formula	theory	remark	formation energy when neutral (from hcp Zn) [eV]
an adatom of Zn on free-standing monolayer 2H-WS2	HSE06	not checked against measurements	1.16